Calculated properties

strained cells' levels (r2SCAN, without spin-orbit coupling) run on Lu2UO6 [P2/c], temperature: 900, bands: hse06, carriers: electrons, doping: 19 finished: electrons' deformation potential = 1.0 eV
strained cells' levels (r2SCAN, without spin-orbit coupling) run on AlMg2AgS4 [I-42m, tetragonal] finished: electrons' deformation potential = 3.9 eV
strained cells' levels (r2SCAN, without spin-orbit coupling) run on Pb2Bi2Te4S [P-3m1] finished: electrons' deformation potential = 3.7 eV
strained cells' levels (r2SCAN, without spin-orbit coupling) run on Y3CuGeSe7 [P63] finished: electrons' deformation potential = 1.9 eV
strained cells' levels (r2SCAN, without spin-orbit coupling) run on AlSe [P63/mmc, hexagonal] finished: electrons' deformation potential = 2.9 eV
strained cells' levels (r2SCAN, without spin-orbit coupling) run on AgK2P [Cmcm, orthorhombic] finished: electrons' deformation potential = 1.5 eV
strained cells' levels (r2SCAN, without spin-orbit coupling) run on Hf2Ba3O7 [I4/mmm, tetragonal] finished: electrons' deformation potential = 2.5 eV
strained cells' levels (r2SCAN, without spin-orbit coupling) run on SnMgAsP [Cc, monoclinic], temperature: 600, bands: hse06, carriers: electrons, doping: 19 finished: electrons' deformation potential = 4.4 eV
strained cells' levels (r2SCAN, without spin-orbit coupling) run on GaYBa2Te5 [Cmc21, orthorhombic] finished: electrons' deformation potential = 3.6 eV
strained cells' levels (r2SCAN, without spin-orbit coupling) run on InNa3O3 [P-1, triclinic] finished: electrons' deformation potential = 0.5 eV
strained cells' levels (r2SCAN, without spin-orbit coupling) run on RbAs [P212121] finished: electrons' deformation potential = 1.5 eV
strained cells' levels (r2SCAN, without spin-orbit coupling) run on Bi2PbSe4 [R-3m, rhombohedral] finished: electrons' deformation potential = 3.8 eV
strained cells' levels (r2SCAN, without spin-orbit coupling) run on clinopyroxene MgGeO3 finished: electrons' deformation potential = 3.4 eV
strained cells' levels (r2SCAN, without spin-orbit coupling) run on tetradymite-type Sb2Te2S [R-3m], temperature: 600, bands: hse06, carriers: electrons, doping: 19 finished: electrons' deformation potential = 5.1 eV
strained cells' levels (r2SCAN, without spin-orbit coupling) run on ordered Mg0.25Zn0.75Se [I-42m, tetragonal] finished: electrons' deformation potential = 5.3 eV
strained cells' levels (r2SCAN, without spin-orbit coupling) run on Ca4PBr5 [C2/m, monoclinic], temperature: 300, bands: hse06, carriers: electrons, doping: 19 finished: electrons' deformation potential = 2.3 eV